First-principles data

At the EV93 level, Zn_Mg (4-fold site) in Mg2ScCu intermetallic (P4mm, tetragonal) (with 12.5% zinc) shows a density of states within about 0.4 eV of the Fermi level of 0.621 states/eV per atom. According to PET-OMAD-S (machine-learned potential), rubidium cadmium bismuth bromide (RbCdBiBr6) (P312, trigonal) has a volume of 37.7 Å³ per atom. According to vdW-DF3-opt1, the (101) surface of Ni2AuSn (I4/mmm) (13.2 Å film) has a density of states within about 0.2 eV of the Fermi level of 0.596 states/eV per atom. At the HSEsol level, RuRh2Al3 intermetallic (P4/mmm, tetragonal) shows a density of states within about 0.4 eV of the Fermi level of 0.186 states/eV per atom.